Computed values

1. non-crystalline InGaZnO₄, Ga atom (bonded to 4 O; 3.91 Å from the defect) at an O vacancy (charge 0; the missing O was bonded to 3 In and 1 Ga; nearest metals In at 1.7 Å, In at 2.2 Å, Ga at 2.2 Å, In at 2.3 Å and Ga at 3.5 Å): LAK on r2SCAN geometries (remark: such values missed their lab check; a learned potential made the glass; it may ionize in a larger cell) quadrupole coupling C_Q of ⁷¹Ga 19.7 MHz
2. amorphous InGaZnO_x (In/Ga/Zn molar ratio 2/1/2), Ga atom (bonded to 4 O at 1.81 to 1.89 Å), defect-free, melt-quenched sample 4: r2SCAN with semicore states (remark: such values missed their lab check; a learned potential made the glass) quadrupole coupling C_Q of ⁷¹Ga -8.7 MHz
3. amorphous In-Ga-Zn oxide (In:Ga:Zn = 1:3:2), Ga atom (bonded to 4 O; 3.00 Å from the defect) at interstitial H (charge -1; as H on metal; nearest metals Ga at 1.6 Å, Zn at 1.8 Å, Ga at 3.0 Å, Ga at 3.3 Å and Zn at 3.4 Å): LAK on r2SCAN geometries (remark: such values missed their lab check; a learned potential made the glass; usually not the lowest form at this charge) quadrupole coupling C_Q of ⁷¹Ga 20.0 MHz
4. amorphous InGaZnO_x (In/Ga/Zn molar ratio 1/4/1), Ga atom (bonded to 5 O; 3.34 Å from the defect) at an O vacancy holding one H (charge +1; as H on metal; the missing O was bonded to 1 In and 2 Ga; nearest metals Ga at 1.9 Å, In at 2.5 Å, Ga at 2.9 Å, Ga at 2.9 Å and Ga at 3.3 Å): r2SCAN (remark: such values missed their lab check; a learned potential made the glass) quadrupole coupling C_Q of ⁷¹Ga -22.9 MHz, field-gradient asymmetry η 0.24
5. amorphous indium gallium oxide with an atomic In:Ga ratio of 1:5, Ga atom (bonded to 4 O at 1.84 to 1.94 Å), defect-free, melt-quenched sample 2: r2SCAN (remark: such values missed their lab check; a learned potential made the glass) quadrupole coupling C_Q of ⁷¹Ga 12.6 MHz, field-gradient asymmetry η 0.85
6. amorphous Ga-Zn oxide (Ga:Zn = 1:5), Ga atom (bonded to 4 O; 3.72 Å from the defect) at an O vacancy holding one H (charge +1; as H on metal; the missing O was bonded to 2 Ga and 1 Zn; nearest metals Ga at 1.7 Å, Zn at 1.8 Å, Ga at 3.0 Å, Zn at 3.5 Å and Zn at 3.5 Å): LAK on r2SCAN geometries (remark: such values missed their lab check; a learned potential made the glass; includes a lasting rearrangement of the glass) quadrupole coupling C_Q of ⁷¹Ga 18.1 MHz
7. amorphous Ga2O3, Ga atom (bonded to 5 O; 2.67 Å from the defect) at interstitial H (charge -1; as a hydroxyl; nearest metals Ga at 2.5 Å, Ga at 2.6 Å, Ga at 2.6 Å, Ga at 2.7 Å and Ga at 3.0 Å): HSE06 on r2SCAN geometries (remark: such values missed their lab check; a learned potential made the glass; metals trap two of the electrons, and in HSE06 such forms are almost never as stable as charge +1) quadrupole coupling C_Q of ⁷¹Ga -16.0 MHz
8. amorphous indium gallium oxide with an atomic In:Ga ratio of 3:1, Ga atom (bonded to 4 O at 1.82 to 1.86 Å) (the higher in coupling of 2 such), defect-free, melt-quenched sample 4: LAK on r2SCAN geometries (remark: such values missed their lab check; a learned potential made the glass) quadrupole coupling C_Q of ⁷¹Ga 14.0 MHz
9. amorphous gallium zinc oxide with an atomic Ga:Zn ratio of 5:1, Ga atom (bonded to 5 O; 3.56 Å from the defect) at an O vacancy holding one H (charge -1; as H on metal; the missing O was bonded to 2 Ga and 1 Zn; nearest metals Ga at 1.2 Å, Ga at 1.8 Å, Zn at 2.5 Å, Ga at 3.3 Å and Ga at 3.3 Å): LAK on r2SCAN geometries (remark: such values missed their lab check; a learned potential made the glass; metals trap two of the electrons, and in HSE06 such forms are almost never as stable as charge +1; the sign means little, as η is near 1) quadrupole coupling C_Q of ⁷¹Ga -15.0 MHz
10. amorphous InGaZnO_x (In/Ga/Zn molar ratio 2/3/1), Ga atom (bonded to 4 O; 2.65 Å from the defect) at interstitial H (charge -1; as a hydroxyl; nearest metals Ga at 2.5 Å, Ga at 2.7 Å, In at 2.8 Å, In at 3.0 Å and Ga at 3.2 Å): r2SCAN (remark: such values missed their lab check; a learned potential made the glass; it may ionize in a larger cell; metals trap two of the electrons, and in HSE06 such forms are almost never as stable as charge +1) quadrupole coupling C_Q of ⁷¹Ga 16.3 MHz, field-gradient asymmetry η 0.57
11. amorphous gallium zinc oxide with an atomic Ga:Zn ratio of 2:1, Ga atom (bonded to 4 O; 3.70 Å from the defect) at an O vacancy (charge +2; the missing O was bonded to 1 Ga and 2 Zn; nearest metals Ga at 1.9 Å, Zn at 2.9 Å, Ga at 2.9 Å, Zn at 3.0 Å and Zn at 3.1 Å): r2SCAN (remark: such values missed their lab check; a learned potential made the glass) quadrupole coupling C_Q of ⁷¹Ga 19.6 MHz, field-gradient asymmetry η 0.19
12. amorphous In-Ga oxide (In:Ga = 1:1), Ga atom (bonded to 4 O; 3.67 Å from the defect) at an O vacancy (charge +2; the missing O was bonded to 2 In and 1 Ga; nearest metals In at 2.1 Å, Ga at 2.5 Å, In at 2.6 Å, In at 3.2 Å and In at 3.3 Å): LAK on r2SCAN geometries (remark: such values missed their lab check; a learned potential made the glass; includes a lasting rearrangement of the glass) quadrupole coupling C_Q of ⁷¹Ga 8.1 MHz
13. amorphous InGaZnO_x (In/Ga/Zn molar ratio 2/2/1), Ga atom (bonded to 4 O; 2.96 Å from the defect) at interstitial H (charge +1; as a hydroxyl; nearest metals Ga at 2.5 Å, In at 2.7 Å, Ga at 2.8 Å, Zn at 2.8 Å and In at 2.9 Å): HSE06 on r2SCAN geometries (remark: such values missed their lab check; a learned potential made the glass) quadrupole coupling C_Q of ⁷¹Ga 14.3 MHz
14. amorphous InGaZnO_x (In/Ga/Zn molar ratio 4/2/3), Ga atom (bonded to 4 O at 1.84 to 1.90 Å) (the lower in coupling of 2 such), defect-free, melt-quenched sample 1: r2SCAN with semicore states (remark: such values missed their lab check; a learned potential made the glass) quadrupole coupling C_Q of ⁷¹Ga -15.9 MHz
15. amorphous gallium zinc oxide with an atomic Ga:Zn ratio of 1:2, Ga atom (bonded to 4 O; 3.52 Å from the defect) at interstitial H (charge -1; as H on metal; nearest metals Ga at 1.5 Å, Zn at 2.2 Å, Zn at 2.3 Å, Zn at 2.9 Å and Zn at 3.4 Å): LAK on r2SCAN geometries (remark: such values missed their lab check; a learned potential made the glass; usually not the lowest form at this charge) quadrupole coupling C_Q of ⁷¹Ga -14.8 MHz
16. amorphous In-Ga-Zn oxide (In:Ga:Zn = 1:2:1), Ga atom (bonded to 4 O; 3.92 Å from the defect) at interstitial H (charge -1; as a hydroxyl; nearest metals In at 2.5 Å, In at 2.6 Å, In at 2.6 Å, Ga at 2.9 Å and In at 3.0 Å): LAK on r2SCAN geometries (remark: such values missed their lab check; a learned potential made the glass; it may ionize in a larger cell; metals trap two of the electrons, and in HSE06 such forms are almost never as stable as charge +1; includes a lasting rearrangement of the glass) quadrupole coupling C_Q of ⁷¹Ga -15.8 MHz